Computed values

Sr₂PdTeO₆ [C2/m, No. 12], Na_Sr, site fraction 1/6; DFT (PBEsol) (remark: doubtful: the moment doesn't fit the electron count, so bands are partly filled on this k-mesh); net spin moment of the cell: 0.564 μB; largest spin moment on one atom: 0.101 μB
(311) Ra₂Sn surface [Fm-3m, No. 225], t_film = 10.2 Å; r2SCAN meta-GGA; surface energy: 0.54 J/m2
Cd₆S₂Se₃Te [Pm, No. 6], neutral Cdᵢ, 24-atom supercell, referenced to the pure elements; SCAN (remark: doubtful: it includes the strain energy of another functional's geometry); formation energy: 2.48 eV
Y2Mo2O7 [Fd-3m], Lu substituting for Y, 1 in 8; DFT (PBEsol); density of states within about 0.4 eV of the Fermi level: 0.313 states/eV per atom; spin polarisation near the Fermi level: 81.81 %; net spin moment of the cell: 16 μB; largest spin moment on one atom: 1.087 μB
MnCo₇ [Fm-3m, No. 225], neutral Cᵢ, 32-site supercell, μ_Co at the Co-rich limit; DFT (PBEsol); formation energy: 0.10 eV
Pt6Ni5Si [Cmmm]; DFT (PBEsol) (remark: without LO-TO splitting); highest zone-center phonon frequency: 301 cm-1
(110) Sc₂PtPd surface [Fm-3m, No. 225], t_film = 13.8 Å; r2SCAN+SOC; density of states within about 0.2 eV of the Fermi level: 0.638 states/eV per atom
YSi₃ [I4/mmm, No. 139], Lu_Y (17-fold site), site fraction 1/8; DFT (PBEsol); density of states within about 0.4 eV of the Fermi level: 0.371 states/eV per atom